Simulation summary

We ran DFT-LDA on RbGaBr6 (space group P1) and found that its computed widest band gap in the vicinity of the Fermi level is 2.176 eV and its computed electronic gap between occupied and empty levels is 2.176 eV. When S(O) (next to 1 Mo) in La6MoO12 (space group R-3) (2.78% S) is calculated with DFT (PBEsol), the computed widest band gap in the vicinity of the Fermi level is 2.089 eV and the computed electronic gap between occupied and empty levels is 2.089 eV. When Cl(Te) in cinnabar cadmium telluride (space group P3_121) (1 in 12) is calculated with mTASK, the computed widest band gap in the vicinity of the Fermi level is 1.247 eV and the computed electronic gap between occupied and empty levels is 0.000 eV. Measurements on undoped CdTe (phase not stated) find a band gap of 1.44 eV (300 K, direct; zincblende and wurtzite not distinguished). When Mn(Ag) (site 2 of 2) in Ag3PSe4 (space group Pmn2_1) (1 in 12) is calculated with HSE06 hybrid DFT, the computed widest band gap in the vicinity of the Fermi level is 0.647 eV, the computed electronic gap between occupied and empty levels is 0.647 eV, the total magnetic moment per cell is 4 Bohr magnetons and the maximum atom-resolved spin moment is 4.307 Bohr magnetons. We ran r2SCAN+rVV10 on B-Nb2O5 (space group C2/c) and found that its computed widest band gap in the vicinity of the Fermi level is 3.087 eV and its computed electronic gap between occupied and empty levels is 3.087 eV. Experiment gives Nb2O5 (phase not stated) a band gap of 3.4 eV (approximate). We ran r2SCAN meta-GGA on RbScTl2Cl6 (space group R3) and found that its computed widest band gap in the vicinity of the Fermi level is 3.968 eV and its computed electronic gap between occupied and empty levels is 3.968 eV. We ran MS0 on a neutral Sr vacancy in Sr2HfPtO6 (space group C2/m) (30-atom cell) (remark: doubtful: the moment doesn't fit the electron count, so bands are partly filled on this k-mesh) and found that its computed widest band gap in the vicinity of the Fermi level is 2.125 eV and its computed electronic gap between occupied and empty levels is 0.000 eV. When V(Ga)⁰ (next to 4 As) in Ga8P3As3Sb2 (space group Amm2) (32-atom cell) is calculated with HSE06 hybrid DFT, the computed widest band gap in the vicinity of the Fermi level is 0.923 eV and the computed electronic gap between occupied and empty levels is 0.000 eV. We ran HSE06 hybrid DFT on Ru substituting for Cu in CuPN2 (space group I-42d) (6.25% Ru) (remark: doubtful) and found that its computed widest band gap in the vicinity of the Fermi level is 1.401 eV. When Mn substituting for Re (7-fold site) in ReI3 (space group P21/m) (1 in 6) is calculated with DFT-LDA, the computed widest band gap in the vicinity of the Fermi level is 0.213 eV and the computed electronic gap between occupied and empty levels is 0.213 eV. We ran HSE06 hybrid DFT on W2Se3Te (space group Pmm2) and found that its computed widest band gap in the vicinity of the Fermi level is 1.295 eV and its computed electronic gap between occupied and empty levels is 1.295 eV. When V(K)⁰ (14-fold site) in K5AgO2Cl2 (space group Cmmm) (30-atom cell) is calculated with r2SCAN meta-GGA, the computed widest band gap in the vicinity of the Fermi level is 2.336 eV and the computed electronic gap between occupied and empty levels is 0.031 eV. When Hg(Na) (site 2 of 2) in Na2CaSnBr6 (space group R3) (1 in 6) is calculated with PBEsol+D3(BJ) (remark: doubtful), the computed widest band gap in the vicinity of the Fermi level is 1.625 eV. When wurtzite-kesterite Ag2ZnSiS4 is calculated with HSEsol, the computed widest band gap in the vicinity of the Fermi level is 2.800 eV and the computed electronic gap between occupied and empty levels is 2.800 eV. When Ag2ZnSiS4 (Pc) is measured, the band gap is 3.28 eV (monoclinic, direct). We ran HSE06 hybrid DFT on Cu(i)⁰ in CuAlSnSe4 (space group Imma) (28-atom cell) and found that its computed widest band gap in the vicinity of the Fermi level is 0.311 eV and its computed electronic gap between occupied and empty levels is 0.000 eV. In experiments on undoped CuAlSnSe4 (tetragonal), the band gap is 1.9 eV. We ran r2SCAN meta-GGA on a neutral Si-on-P antisite in BSiPN4 (space group R3) (49-atom cell) and found that its computed widest band gap in the vicinity of the Fermi level is 4.795 eV and its computed electronic gap between occupied and empty levels is 0.000 eV.